Calculated properties

| Compound | Case | Functional | Remark | Result |
|---|---|---|---|---|
| interstitial H atom near the interface of an Al2O3 layer on Ge(001) | 0.7 Å into the amorphous Al2O3 from interface 1, the upper (001) face of Ge against Al2O3, bonded to 1 O at charge +1, bonded to 1 O at charge -1 | HISS | one site in one model; includes a wider rearrangement of the stack; the H stays a proton, with its electrons on the stack's own atoms; its depth differs with its charge; the same calculation in HSE06 missed its lab check | spacing of the (q/q−1) and (q+1/q) charge transition levels, U_eff = ε(q/q−1) − ε(q+1/q), at q = 0 -3.34 eV |
| amorphous indium-gallium oxide (1:5 In:Ga) | O atom (bonded to 3 Ga; 3.05 Å from the defect) at an O vacancy holding one H (charge -1; as H on metal; the missing O was bonded to 1 In and 2 Ga; nearest metals Ga at 1.7 Å, In at 1.8 Å, Ga at 2.2 Å, Ga at 3.2 Å and Ga at 3.3 Å) | r2SCAN | not checked against measurements; a learned potential made the glass; metals trap two of the electrons, and in HSE06 such forms are almost never as stable as charge +1; without the cell's charged background, about 0.2 eV higher per unit of positive charge; with the core hole its sign may differ | initial-state O 1s core-level binding energy shift relative to the O average in the defect-free film 0.72 eV; change in the atom's initial-state O 1s binding energy on introducing the defect 0.02 eV |
| gaseous GaCl3(PH3) | name: trichloro(phosphine)gallium | G0W0@ωB97X-D3(BJ)//ωB97X-D3(BJ) | not checked against measurements | vertical ionization energy from occupied level 2 (counted from the HOMO, degenerate levels as one) 11.6 eV; vertical ionization energy from occupied level 3 (counted from the HOMO, degenerate levels as one) 13.0 eV; vertical ionization energy from occupied level 4 (counted from the HOMO, degenerate levels as one) 13.2 eV; vertical ionization energy from occupied level 5 (counted from the HOMO, degenerate levels as one) 16.0 eV; vertical ionization energy from occupied level 6 (counted from the HOMO, degenerate levels as one) 16.0 eV; vertical ionization energy from occupied level 7 (counted from the HOMO, degenerate levels as one) 23.1 eV |
| γ-InSe (R3m) with N on 3.12% of the Se sites (5.3×10²⁰ cm⁻³) | bulk layered crystal, periodic array of neutral dopants, site beside 3 In (in its layer's upper half, along z), at the undoped r2SCAN+rVV10 lattice, site symmetry 3m | r2SCAN+rVV10 | not checked against measurements; another form is close in energy, and other methods may prefer it | strain ⊥ c expected on cell optimisation -0.352 %; solute lattice expansion coefficient (linear strain per solute number density) -7.06 Å3; calculated shift in band-gap energy when only the dopants' lattice strain is included 0.031 eV |
| amorphous Ga2O3 (a-Ga2O3) | O atom (bonded to 3 Ga; 2.66 Å from the defect) at an O vacancy holding one H (charge -1; as H on metal; the missing O was bonded to 3 Ga; nearest metals Ga at 1.7 Å, Ga at 1.9 Å, Ga at 2.1 Å, Ga at 3.1 Å and Ga at 3.3 Å) | r2SCAN | such values missed their lab check; a learned potential made the glass; metals trap two of the electrons; includes a lasting rearrangement of the glass | electric quadrupole coupling constant C_Q of the O-17 nucleus 6.45 MHz; EFG tensor asymmetry 0.54 |
| amorphous InGaZnO_x (In/Ga/Zn molar ratio 10/1/1) | O atom (bonded to 3 In and 1 Ga; 3.99 Å from the defect) at an O vacancy with one H 2.1 Å away (charge -1; as H on metal; the missing O was bonded to 3 In and 1 Zn; the metals nearest to the vacant site are In at 1.6 Å, In at 1.8 Å, Zn at 2.4 Å, In at 2.8 Å and In at 3.5 Å) | HSE06 on r2SCAN geometries | such values missed their lab check; a learned potential made the glass; it may ionize in a larger cell; metals trap two of the electrons, and in HSE06 such forms are almost never as stable as charge +1 | electric quadrupole coupling constant C_Q of the O-17 nucleus -2.64 MHz |
| wurtzite aluminium nitride | complex formed by substitutional Li on the Al site and substitutional Sc on the Al site, charge -2, atom: Li with 4 N at 2.00 to 2.06 Å, part of the defect | r2SCAN | - | Li Bader charge q (ground state) 0.83 e |
| the aqueous cleavage of the Si-N bond of Si(NH2)(OH)2-NH2 (a cluster model of silicon nitride) by HF with HCl | 3 further explicit waters, etchant at 1 mol/L, its parts already together, associative path | LC-ωPBE-D3(BJ)/SMD//B3LYP-D4 | this method missed its lab check; ωB97M-V's Si-N barriers are far below those from measured etch rates | Gibbs free energy of activation ΔG‡ at 25 °C for the greatest climb from the reactants or any previously reached minimum 45.3 kJ/mol; log10 of the per-bond transition state theory rate in s⁻¹ at 25 °C with 1 M preformed etchant complex 4.9 |
| α-quartz SiO2(0001) (9.7 geminal silanols per nm²) with 9.7 OH per nm² replaced by Cl | one impact of a neutral 25 eV Ar atom, perpendicular impact on a slab at 0 K, lateral offsets of 1.93 Å from Cl lying 0.7 Å above the uppermost host atom and 0.54 Å from O lying 1.4 Å below it, depth positive below that atom | r2SCAN molecular dynamics | one trajectory, not a mean | instantaneous depth of the bombarding particle 1.2 fs into the trajectory -3.84 Å; instantaneous depth of the bombarding particle 7.1 fs into the trajectory -3.19 Å; instantaneous depth of the bombarding particle 13 fs into the trajectory -2.55 Å; instantaneous depth of the bombarding particle 19 fs into the trajectory -1.90 Å; instantaneous depth of the bombarding particle 25.1 fs into the trajectory -1.28 Å; instantaneous depth of the bombarding particle 31.4 fs into the trajectory -0.66 Å |
| amorphous indium-gallium oxide (3:1 In:Ga) | Ga atom (with a share of the trapped electrons; neighbours O at 1.88, 1.88 and 1.93 Å; nearest metal Ga at 2.56 Å; 1.51 Å from the defect) at an O vacancy (charge 0; the missing O was bonded to 2 In and 2 Ga; nearest metals Ga at 1.5 Å, Ga at 1.7 Å, In at 2.5 Å, In at 2.7 Å and In at 3.6 Å) | r2SCAN | not checked against measurements; a learned potential made the glass; with the core hole its sign may differ | initial-state Ga 1s core-level binding energy shift relative to the Ga average in the defect-free film 0.29 eV; change in the atom's initial-state Ga 1s binding energy on introducing the defect 0.09 eV |
| amorphous indium-gallium oxide (1:1 In:Ga) | Ga atom (bonded to 4 O and 1 H; to 4 O without the defect; 2.00 Å from the defect) at interstitial H (charge -1; as H on metal; nearest metals Ga at 1.7 Å, Ga at 2.0 Å, In at 3.1 Å, In at 3.1 Å and In at 3.3 Å) | LAK on r2SCAN geometries | such values missed their lab check; a learned potential made the glass; usually not the lowest form at this charge | ⁷¹Ga quadrupolar coupling constant C_Q 20.9 MHz |
| amorphous InGaZnO_x (In/Ga/Zn molar ratio 1/2/1) | Zn atom (bonded to 4 O; 2.75 Å from the defect) at an O vacancy holding one H (charge +1; as H on metal; the missing O was bonded to 1 In and 2 Ga; nearest metals Ga at 1.8 Å, In at 2.3 Å, Zn at 2.8 Å, Zn at 2.8 Å and Zn at 3.1 Å) | HSE06 on r2SCAN geometries | such values missed their lab check; a learned potential made the glass | QCC C_Q for Zn-67 13.1 MHz |